First-principles data

SiO2 on biaxially strained Si0.75Ge0.25(001) (in-plane lattice constant of Si), Si dangling bond (backed by two Si and one Ge, a centre of the Pb family) near the interface, 0.9 Å into the Si0.75Ge0.25 from interface 1, total charge 0, reaction: Si-F + H2O → Si-OH + HF | r²SCAN+rVV10 + transition-state theory with a kT/h prefactor (remark: one path at one site in one model; not checked against measurements) | log10 k_r (s⁻¹, ZPE-corrected, T = 125 °C) 2.1 | log10 k_r (s⁻¹, ZPE-corrected, T = 400 °C) 6.8
amorphous SiO2 with 1.4 free OH per nm², reaction Si* + Htfac(g) → Si(tfac)* + H* (on O) (tfac = trifluoroacetylacetonate) at a top Si atom (originally bonded to 4 O), A = 1.45 nm² per surface cell | RPBE//r²SCAN+rVV10 (remark: not checked against measurements; one patch of a glass that a learned potential made; the site is in a strained three-membered ring; the surface is metastable, as it has a lower form) | ΔE of ligand uptake -0.27 eV
hydroxylated hexagonal La2O3(0001) surface with 10.0 OH/nm², reaction O-Ta(NMe2)4* + H2O → O-Ta(NMe2)3(OH)* + HNMe2 (co-reactant's ligand exchange; following O-H* + Ta(NMe2)5 → O-Ta(NMe2)4* + HNMe2; the grafted Ta is bonded to one O of the surface), lateral cell area of 1.20 nm² | r²SCAN+rVV10 (remark: this method missed its lab check on barriers; a higher saddle may lie on the way; the barrier may be largely the molecule's release from another site) | transition-state energy relative to the adsorbed state 0.83 eV | TS energy vs. separated reactants -0.05 eV | activation energy of the reverse reaction starting from the adsorbed products 0.98 eV
bare (10-10) surface of AlN, ordered monolayer of the sulfonic acid C12H26O3S (R-SO3H → RSO3* + H*, R = dodecyl, H* on a surface anion), 3.24 × 10¹⁴ molecules/cm², 1 per cell | rev-vdW-DF2 (remark: not checked against measurements) | ΔE_rxn per molecule (vs uncoated surface + gas, negative if favourable) -5.84 eV | SAM formation energy per area vs the unfunctionalized surface and gas-phase precursor (favorable when negative) -18.9 eV/nm²
freestanding Hf0.5Zr0.5O2 membrane with (001) faces and 6 cation layers, derived from the monoclinic P21/c polymorph, Hf and Zr in alternate planes, 2×1 cell, bare, doped with 1 Ta for Hf and 1 N for O per 53 Å² cell, dopants in the outermost cation layer at the face with the lower vacuum level before doping | PBEsol on r²SCAN+rVV10 geometries (remark: not checked against measurements) | Ta incorporation energy (source: monoclinic TaON, sink: monoclinic HfO2) -0.097 eV per Ta | change with doping in E_vac(high) − E_vac(low), with high and low denoting the faces as ranked before doping 0.37 eV
the reaction Si2Cl6* → 2 SiCl3* on Si-terminated NiSi2(111) precovered with 15.6 Ni per nm², 1.15 nm² cell | optB88-vdW//rev-vdW-DF2 (remark: the same calculation in rev-vdW-DF2 missed its lab check on clean surfaces' barriers; only an estimate, as no saddle converged; it binds differently on the clean surface; the clean surface's value is doubtful; further bonds break past the saddle) | transition-state energy relative to that on the clean surface, both referenced to the gas phase -1.22 eV
C–O bond scission in CO* to give C* and O* on Mo(110) at a precoverage of 8.9 Cl/nm², lateral cell area: 1.12 nm² | harmonic transition-state theory on r²SCAN+rVV10//rev-vdW-DF2 (remark: the same calculation in rev-vdW-DF2 missed its lab check on clean surfaces' barriers; the barrier may be too high, as the path starts above the reactants' lowest state; any barrier to entering the layer is left out) | log10(s_r) at 300 °C, with s_r the reactive sticking coefficient without blocking by the layer -5.3
Si–N bond cleavage in Si(NH2)2(OH)-N(SiH3)2 (a silicon nitride cluster model) by HF2⁻ with NH4⁺ in aqueous solution, with 3 extra water molecules treated explicitly, 1 mol L⁻¹ preassembled etchant, via an associative pathway | ωB97M-V/C-PCM//B3LYP-D4 (remark: this method missed its lab check; probably overstates the barrier, as another protonated group would leave first; another path, with a much lower barrier, may be taken instead; ωB97M-V's Si-N barriers are far below those from measured etch rates) | Gibbs free energy barrier at 25 °C (largest rise from the reactants or any preceding minimum) 83.3 kJ/mol | decadic logarithm of the Eyring–Polanyi rate per bond in s⁻¹ at 25 °C with the pre-formed etchant complex at 1 mol dm⁻³ -1.8
amorphous In-Ga oxide (In:Ga = 1:5), Ga atom (neighbours O at 1.78, 1.82, 1.89 and 1.94 Å; nearest metal Ga at 2.66 Å; 3.71 Å from the defect) at an O vacancy (charge +2; the missing O was bonded to 2 In and 2 Ga; nearest metals Ga at 1.7 Å, Ga at 2.2 Å, In at 2.5 Å, In at 2.9 Å and Ga at 3.1 Å) | HSE06 ΔSCF on r²SCAN geometries (remark: not checked against measurements; a learned potential made the glass; includes a lasting rearrangement of the glass; without the cell's charged background, about 0.2 eV higher per unit of positive charge) | Ga 2p binding energy relative to the average for gallium in the defect-free film 0.64 eV
Si3H8* ⟶ SiH3SiHSiH3* + H* on a 8.8 nm⁻² Cl-precovered, Si-terminated RhSi(011) surface (MnP type, b < a < c), lateral cell area: 1.58 nm² | harmonic transition-state theory on RPBE//rev-vdW-DF2 (remark: the barrier may be far too high, as the path may not begin at the reactant's lowest pose; the layer rearranges into a higher form than its reference, and a lower one may exist; the barrier may be too low, as DFT didn't follow the whole path) | log10(s_r) at 300 °C, with s_r the reactive sticking coefficient without blocking by the layer -24.9
MoSi2 in P6_222, C40 structure, (11-21)[1-100] shear, all other stress components relaxed | r2SCAN meta-GGA (remark: treated as a metal, though r2SCAN gives it a small gap) | true shear stress at a shear strain of 21% 24.4 GPa | true shear stress at a shear strain of 22.8% 23.9 GPa | true shear stress at a shear strain of 24.5% 22.8 GPa
amorphous Ga2O3, reaction Ga-O + HF → Ga-F + H-O of one molecule with one Ga-O bond, at one 1.79 Å bond picked for a low transition state, with the attacked Ga bonded to 4 O, and the leaving O to 2 Ga at an angle of 103° to the bond | PBE0-D3(BJ) on r²SCAN+rVV10 geometries (remark: a learned potential made the glass) | computed E_LUMO − E_HOMO at Γ for the starting cell without the molecule 4.58 eV | computed band gap E_g of the simulation cell (Γ point, pre-reactive complex) 4.60 eV
the gas-phase protolysis Hf(OH)2Cl2 + H2O → Hf(OH)3Cl + HCl | CCSD(T)//ωB97X-D3(BJ) (remark: the same calculation in ωB97M-V missed its lab check on activation energies; the saddle lies below the separated products; its basis overbinds saddles with such heavy atoms, so the barrier is probably too low) | activation enthalpy ΔH‡ at 298 K for the singlet pathway from isolated reactants 18.7 kJ/mol
a-In-Zn-O (cation ratio In:Zn = 5:1), In atom (bonded to 6 O; 3.54 Å from the defect) at an O vacancy holding one H (charge +1; as H on metal; the missing O was bonded to 4 In; nearest metals In at 2.1 Å, In at 2.2 Å, In at 2.2 Å, In at 2.4 Å and In at 3.8 Å) | HSE06 on r²SCAN geometries (remark: such values missed their lab check, which had only other elements; a learned potential made the glass; includes a lasting rearrangement of the glass; the sign means little, as η is near 1) | ¹¹⁵In NQCC (C_Q) -94 MHz
4H-SiC, Mg dopant on a Si site next to a vanadium dopant on a Si site, 4H polytype, charge -2, spin 1/2, on the quasi-cubic site of Si and the quasi-cubic site of Si, about C1 symmetry, nucleus: Mg with 4 C at 2.08 to 2.11 Å, part of the defect, 3.04 Å from the atom with the most spin | r²SCAN on HSE06 geometries | ²⁵Mg quadrupolar coupling constant C_Q 4.46 MHz | atomic spin population (Voronoi partitioning) -0.004 electrons
ZrSiO4 in I4_1/amd, Cd dopant on a Si site (Cd_Si) | r²SCAN with HSE06 band edges (remark: such peaks were too low in GaN) | free-to-bound emission peak (radiative electron capture, initial q = -1) 3.66 eV